First-principles data

Q: What does HSE give for MgSc2Hf (space group P4/mmm)?
A: The C13 is 49.40 GPa, the C33 is 78.54 GPa, the C44 is 72.07 GPa, the Hill-averaged Poisson ratio is 0.232, the longitudinal sound speed in the polycrystalline material is 4.757 km s⁻¹ and the isotropic aggregate VS is 2.810 km s⁻¹.

Q: What does r²SCAN give for Ca2Cu2AsSb (space group P-6m2) ((10-10) biaxial strain, ε∥ = +2.4%, ε⊥ = 0) (remark: without LO-TO splitting)?
A: The highest optical phonon frequency at Γ is 224 cm^-1.

Task: estimate the HISS result for MgRuO4F (space group C2/m).
Answer: magnetization M 0.14 μB/atom

Task: estimate the HSE12s result for BaPtSnSi2 (space group I4mm).
Answer: volume 22.0 Å^3/atom

Q: What does r2SCAN+rVV10 give for SbS (space group P-3m1)?
A: The volume is 25.6 Å^3/atom.

Q: What does HISS give for Nb2Ru (space group P-3m1) (at a pressure of 4 GPa)?
A: The computed energy band gap is 0.00 eV.

Task: estimate the r2SCAN+D3(BJ)-ATM result for AlGa3SiO8 (space group Cm) (remark: doubtful: it includes the strain energy of another functional's geometry).
Answer: ΔEf -2.51 eV atom⁻¹

Q: What does r²SCAN give for Ba2Cu3S5 (space group Cmmm)?
A: The volume is 24.0 Å^3/atom.

Task: estimate the r²SCAN result for Sc2AlN3 (space group C2/c) (remark: without LO-TO splitting).
Answer: highest optical phonon frequency at Γ 699 cm^-1

Q: What does MACE-MPA-0 (machine-learned potential) give for RbAg2CuS2 (space group I4/mmm)?
A: The lowest Γ-point phonon frequency excluding acoustic modes (imaginary reported as negative) is -33.45 cm^-1.

Task: estimate the HSE06+D3 result for InSiTe3 (space group P-31m) (uniaxially strained by -2.4% along [1-100], zero transverse strain).
Answer: computed lowest direct bandgap 1.264 eV, E(ε) − E(0) 4.689 meV atom⁻¹ and applied uniaxial stress (σ > 0 for tension) -2.061 GPa

Task: estimate the rSCAN result for ZrTiNb2N2 (space group Pm).
Answer: near-Fermi-level density of states (DOS, window half-width ≈ 0.2 eV) 0.361 states/eV per atom